DFT results

| Compound | Space group | System | Theory | Remark | Result |
|---|---|---|---|---|---|
| (101) surface of α-cristobalite SiO2 with a single-silanol density of 4.9 per nm² | - | one impact of a neutral 50 eV Ar atom, normally incident, aimed 0.60 Å from H at height 0.1 Å and 1.31 Å from O at depth 0.3 Å, substrate temperature 0 K, depths relative to the highest substrate atom, negative above it | r²SCAN molecular dynamics | the slab is thin for this impact; one trajectory, not a mean | depth z of the projectile 0.8 fs into the simulation -2.99 Å; depth z of the projectile 5 fs into the simulation -2.34 Å; depth z of the projectile 9.2 fs into the simulation -1.69 Å; depth z of the projectile 13.4 fs into the simulation -1.06 Å; depth z of the projectile 18.4 fs into the simulation -0.38 Å; depth z of the projectile 23.6 fs into the simulation 0.27 Å |
| gas-phase dissociation GaMe2(hmds) → GaMe(hmds) + CH3 | - | hmds: bis(trimethylsilyl)amido | ωB97M-V//ωB97X-D3(BJ) | not checked against measurements | bond cleavage energy at 0 K 3.24 eV |
| a single Ni adatom on monolayer 1T-HfSe2 | - | - | rev-vdW-DF2 | the same calculation in r2SCAN+rVV10 missed its lab check on metal adatoms; the program warned about an electronic state | atomic adsorption energy with respect to the isolated atom (negative means binding) -4.248 eV |
| InGaZnO4 | P2/m | N on O's site next to Sn on Ga's site, with its cations ordered, on the O site with 2 Ga + 2 Zn neighbours at a mean 2.03 Å, net spin 1 μB at charge +1 and 0 μB at charge 0, in a metastable form at charge 0 | r²SCAN + one-dimensional multiphonon theory with HSE06 coupling | depends on where the coupling is taken; such values missed their lab check badly, and real capture can be far faster | direct multiphonon hole capture cross-section at 300 K, charge state 0 1.8e-14 cm² |
| amorphous In-Ga-Zn oxide (In:Ga:Zn = 1:4:1) | - | O atom (bonded to 1 In and 2 Ga at 1.93 to 2.14 Å), defect-free, quenched sample 5 | LAK on r²SCAN geometries | such values missed their lab check; a learned potential made the glass | ¹⁷O QCC (C_Q) 5.47 MHz |
| the aqueous cleavage of the Ge-Ge bond of Ge(OH)2-Ge on an edge of a ten-atom cage cut from germanium and capped with H, as on a (100) face (a cluster model of germanium) by water | - | 3 further explicit waters, in pure water, direct path with no adduct | ωB97M-V/SMD//B3LYP-D4 | this method missed its lab check | electronic energy of the reactant complex relative to the isolated reactants -46.4 kJ mol⁻¹; relative electronic energy of the bond-cleaved intermediate with a new group on the central atom (separated reactants as zero) 73.0 kJ mol⁻¹; electronic energy of the second transition state (hydrogen transfer) with respect to the isolated reactants 82.9 kJ mol⁻¹; electronic energy of the post-reactive complex measured from the reactants at infinite separation -20.8 kJ mol⁻¹ |
| As dangling bond (backed by one Al, one Ga and one In) near the interface of Al2O3 on As-terminated In0.5Ga0.5As(001) | - | 1.1 Å into the In0.5Ga0.5As from interface 1, the upper As-terminated (001) face of In0.5Ga0.5As against Al2O3, total charge 0, reaction: As-H + H′2 → As-H′ + HH′ | HSE06 | one path at one site in one model; an end point may not be fully relaxed; not checked against measurements | energy change of the reaction (products minus reactants) 0.00 eV |
| amorphous In-Zn oxide (In:Zn = 1:2) | - | Zn atom (bonded to 4 O; 3.45 Å from the defect) at an O vacancy (charge 0; the missing O was bonded to 1 In and 3 Zn; nearest metals Zn at 1.6 Å, In at 1.6 Å, Zn at 2.2 Å, Zn at 2.8 Å and In at 3.3 Å) | LAK on r²SCAN geometries | such values missed their lab check; a learned potential made the glass; it may ionize in a larger cell; the sign means little, as η is near 1 | ⁶⁷Zn quadrupole coupling C_Q (eQV_zz/h) -10.1 MHz |
| non-crystalline GeO2 | - | one H2O molecule, bottleneck geometry for a single cell: centre to nearest atom of the empty glass 2.43 Å, shortest guest–glass separation H···O 1.84 Å | r²SCAN+rVV10 | a learned potential made the glass; the gas only turns or shifts at the saddle; a lower path may be missing | jump distance 0.0 Å; Δr_max of the glass atoms (initial to final state of the jump) 0.1 Å; hopping barrier for that one jump from its shallower minimum, using coarser settings 0.50 eV; ETS − E(deeper site) for that single hop at coarser settings 0.50 eV |
| Si–Ge bond cleavage in Si(OH)3-Ge(SiH3)3 (a cluster model of SiGe) by F⁻ in aqueous solution | - | plus 3 explicit H2O, etchant conc. 1 M, proceeding associatively | ωB97M-V/C-PCM//B3LYP-D4 | this method missed its lab check | ΔG(separated reactants → product complex) at 25 °C -50.5 kJ mol⁻¹ |
| Ag at the Rh(111)/3C-SiC(111) coincidence interface with Si-terminated SiC | - | substituting on the most open Rh site, one solute atom per 0.75 nm², matched at 4:3 surface cells, rotated by 30°, SiC strained by 0.7% and 0.7% | r2SCAN | not checked against measurements; an idealized interface, with no sites tried inside the SiC | segregation energy from substitutional solution in bulk rhodium (negative when the solute is bound) -0.21 eV |
| germanium interstitial in amorphous AlN | - | lowest-energy site per supercell, averaged over supercells | r2SCAN | not checked against measurements; a learned potential made the glass; a charge between them is left out, as it didn't stay on the guest | transition level (2+/4+) above Ev 0.01 eV |
| clean Co(0001) | - | ordered monolayer of the carboxylic acid C7HF5O2 (R-COOH → RCOO* + ½ H2, R = pentafluorophenyl), coverage 3.81 molecules nm⁻², 2 per surface cell | rev-vdW-DF2 | not checked against measurements; uncertain by about 0.2 μB | change in the ferromagnetic slab's spin magnetic moment on monolayer formation -0.1 μB per molecule |
| 4H-SiC(0001), with one H on each top Si atom | - | etch step (*C)3Si• + NF3(g) → (*C)3SiF + NF2(g) (the dangling bond taking F from NF3), 0.98 nm² cell | HSE06-D3(BJ)//r²SCAN+rVV10 | this method missed its lab check on barriers; on the hexagonally stacked one of this polytype's two terraces; semilocal DFT tends to lower or remove radicals' barriers | activation energy from the adsorbed state 0.21 eV; ETS (relative to separated reactants) 0.08 eV; backward barrier from a reaction intermediate 4.27 eV; overall energy barrier (largest increase from any state to a subsequent one, including desorption) 0.21 eV |
| aluminium nitride (AlN) | - | Zr(Al)–Mg(Al) pair, charge -1, spin 1/2, about Cs symmetry, nucleus: Al with 4 N at 1.87 to 1.88 Å, 2.96 Å from the atom with the most spin, mean of 2 alike | r²SCAN on HSE06 geometries | - | ²⁷Al quadrupolar coupling constant 2.84 MHz; net spin within the atom's Voronoi cell 0.018 electrons |
| HBr on m-ZrO2(-111) bearing 2.3 singly coordinated OH, 2.3 bridging OH and 2.3 molecular H2O per nm² | - | coverage 0.75 per nm², reacted: split into Br (on Zr) and H (on O), 1 Br-H bond opened | rev-vdW-DF2//r²SCAN+rVV10 | not checked against measurements; other products may be lower | energy change on reactive adsorption of the gas-phase molecule (negative if exothermic) -1.50 eV |
| [VO(C6H5O7)(OH)(H2O)]⁻ dissolved in water | - | distorted octahedral, singlet, ligand bound by 1 alcohol O and 2 carboxyl O, protonated at carboxyl O; ligand, in any protonation state: citrate | B3LYP-D4/C-PCM with no outer waters | - | max. harmonic vib. freq. 3804 cm^-1 |
| zinc-blende ZnS | - | v(Zn)–Cu(Zn) pair, ground-state configuration along the migration path | r2SCAN | not checked against measurements | P_min (q = -2, EF at VBM), lowest principal value of the elastic dipole tensor Pij (P > 0 for expansion) -7.3 eV; P2 (principal elastic dipole components ordered P1 ≤ P2 ≤ P3, positive = expansive), q = -2, EF = E_VBM -4.5 eV; highest principal component of the elastic dipole tensor, P_max (charge state -2, Fermi level at the valence band maximum, positive for expansion of the host) -4.3 eV |
| clean GaN(10-10) | - | Cl atom (bonded to Ti, and to Ga of the surface; one of 4 alike) of intact adsorbed TiCl4, coverage 1.01 × 10¹⁴ cm⁻² | PBEsol ΔSCF on r²SCAN+rVV10 geometries | its lab check passed, but had no case like this; partly dissociated, with a bond stretched by over 18% | Cl 2p3/2 BE (vs. E_vac of the adsorbate-free surface, one-point calibration to experiment) 203.87 eV |
| calcium difluoride (CaF2) | Fm-3m, No. 225 | H(i)–F(i) pair, charge 0, C3v symmetry, local vibrational mode: the 3rd highest of 4 | r2SCAN | - | fractional contribution to the kinetic energy of the mode from one fluorine atom located 2.32 Å from the defect fluorine 0.46; mode kinetic energy fraction on the defect F 0.34; maximum mode kinetic-energy share among the 3 F atoms at 2.47 Å from the defect F 0.03; share of the mode's kinetic energy on an F 2.47 Å from the defect's F, the 2nd highest in share of 3 such 0.03; fraction of the mode's kinetic energy on the 3rd-highest of the 3 F atoms 2.47 Å from the defect's F 0.03; mode kinetic energy fraction on the defect H 0.02 |
| Cl-doped γ-InSe (space group R3m), 2% Cl on the Se sublattice, 3.4×10²⁰ cm⁻³ | - | bulk layered structure, periodic neutral dopants, site beside 3 In in the upper half of the layer (along z), host r2SCAN+rVV10 lattice, SOC off | TASK on r²SCAN+rVV10 geometries | not checked against measurements | Fermi energy referenced to the CBM (RBA, dopant-free host, same electron density) 0.629 eV; DOS at the Fermi level in the rigid-band approximation (undoped host, same electron density) 2.5e+21 per eV per cm³ |
| bixbyite diindium trioxide | Ia-3, No. 206 | Zn(In)–Zn(In) pair, lowest-energy configuration for each charge state | r2SCAN | the pair may not be bound; not checked against measurements | P_min (q = -2, EF at VBM), lowest principal value of the elastic dipole tensor Pij (P > 0 for expansion) -7.6 eV; P2 (principal elastic dipole components ordered P1 ≤ P2 ≤ P3, positive = expansive), q = -2, EF = E_VBM -6.8 eV; highest principal component of the elastic dipole tensor, P_max (charge state -2, Fermi level at the valence band maximum, positive for expansion of the host) -6.0 eV |
| an Al vacancy near the interface of pseudomorphic Al0.25Ga0.75N on GaN(0001) | - | 3.5 Å into the Al0.25Ga0.75N from interface 2, the N face, (000-1), of GaN against Al0.25Ga0.75N, at a site bonded to 4 N | TASK | one site in one model; a metastable level in HSE06; the defect moves or rebonds away from this site; the same calculation in HSE06 missed its lab check | +3/+2 trap level above the GaN valence band edge 0.59 eV |
| Nd-doped polar orthorhombic HfO2 (Pca2₁) with Nd on 6.25% of cation sites and charge-compensating vacancies on 1.56% of O sites | - | -2% biaxially strained (001) film, disorder represented by a single Hf30Nd2O63 SQS, concerted polarization flip, polar and spacer layers exchanging roles | PBEsol | the same calculation in r2SCAN+rVV10 missed its lab check; real films switch at far lower fields | forward intrinsic coercive field (maximum-slope estimate from the switching path) 14.2 MV/cm; Ec,int from the path's maximum slope, backward direction 6.5 MV/cm |
| 2Si+1Ga-backed N dangling-bond trap near Si3N4 on polar-face Al0.25Ga0.75N | - | 1.3 Å on the a-Si3N4 side of interface 1, Al0.25Ga0.75N(0001) metal face | HSE06 | one site in one model; the carrier is trapped on other atoms nearby; involves a charge at which the stack's own anions bond to each other; this method missed its lab check; includes rebonding | mass-weighted displacement ΔQ between charge states +1 and 0 4.5 amu^½ Å |
| dissociation of adsorbed Al(CH3)2Cl into adsorbed Al(CH3)Cl and CH3 on I-precovered, Al-terminated θ-CuAl2(001) (6.8 I/nm²) | - | cell cross-section 1.46 nm^2 | rev-vdW-DF2 | the saddle has no imaginary mode on a rigid slab; the surface itself rearranges; the layer rearranges into a higher form than its reference, and a lower one may exist | breaking Al-C bond distance at the TS 2.75 Å; transition-state net Bader charge of the adsorbate -0.16 e; E_ZPE(TS) − E_ZPE(IS) 0.01 eV |
| SiH2Cl2* → SiH2Cl* + Cl* step on Si-terminated Mo3Si(110) at a PF3 precoverage of 3.7 nm⁻² | - | cell cross-section 1.35 nm^2 | rev-vdW-DF2 | the layer rearranges into a higher form than its reference, and a lower one may exist | breaking Si-Cl bond distance at the TS 3.49 Å; abs(ν_imag) at the TS, rigid slab 23 cm^-1; transition-state net Bader charge of the adsorbate -0.86 e; E_ZPE(TS) − E_ZPE(IS) -0.02 eV |
| bare Mo(110) | - | C atom (bonded to N and 3 C; one of 2 alike) of intact adsorbed SiH2(NHtBu)2, coverage 0.65 per nm² | r²SCAN ΔSCF on r²SCAN+rVV10 geometries | its lab check passed, but had no case like this; at best metastable, as a reacted form is lower | C 1s core-level binding energy (CLBE, Fermi-level reference, aligned to one measured peak) 286.48 eV |
| rutile (titanium(IV) oxide) | - | F(O)–Al(Ti) pair, charge 0, atom: Al with 5 O at 1.87 to 1.94 Å and 1 F at 1.91 Å, part of the defect | r²SCAN ΔSCF | such values missed their lab check, which had only other elements | Al 2p BE shift referenced to the aluminum-on-titanium defect with charge -1 0.23 eV; initial-state Al 2p binding-energy shift with respect to the Al_Ti defect with charge -1 0.16 eV; final-state screening term in ΔEB(Al 2p) relative to Al_Ti(q = -1) 0.07 eV |
| In-Zn-O in the amorphous phase (In:Zn at. ratio 5:1) | - | O atom (bonded to 3 In at 2.12 to 2.22 Å), non-defective cell, melt-quench realization 6 | r²SCAN with semicore states | such values missed their lab check; a learned potential made the glass | ¹⁷O QCC (C_Q) -1.92 MHz |
| CNH2 adsorbed on Pt(111) | - | - | RPBE//rev-vdW-DF2 | the same calculation in rev-vdW-DF2 missed its lab check | reaction energy to form it from the gases CH4, NH3 and H2 1.27 eV |
| In-Ga-O in the amorphous phase (In:Ga at. ratio 1:1) | - | random atom, pristine structure | HSE06 ΔSCF on r²SCAN geometries | not checked against measurements; a learned potential made the glass | average O 1s chemical shift from the mean oxygen binding energy in the defect-free film (64 sites) 0.04 eV; lowest of 64 site-resolved oxygen 1s binding-energy shifts, with the oxygen mean in the defect-free film taken as zero -1.26 eV; ΔBE(O 1s) relative to the O mean in the defect-free film (max of 64 sites) 1.09 eV; intersite spread in the chemical shift of the O 1s photoelectron binding energy (1σ, 64 sites) 0.46 eV; relative O 1s binding energy (O mean in the defect-free film set to zero), mean across the 15 sites with 2 In + 1 Ga coordination -0.19 eV; relative O 1s binding energy (O mean in the defect-free film set to zero), mean across the 12 sites with 2 In + 2 Ga coordination 0.36 eV |